Simulation summary

crystal  symmetry  method  calculated E_gap [eV]
monoclinic Sr₂Sc₂O₅  C2/m  HISS  6.1